{"compound": "iron cobalt germanide Fe2Co2Ge", "space_group": "R-3m", "system": "(0001) slab, 4.1 Å film", "method": "WC", "net magnetization [μ_B/atom]": 1.66}
{"compound": "1T-tantalum disulfide", "space_group": "P-3m1", "system": "germanium at the tantalum position, 1 in 9", "method": "SG4", "remark": "doubtful: it includes the strain energy of another functional's geometry", "substitution energy [eV]": 2.43}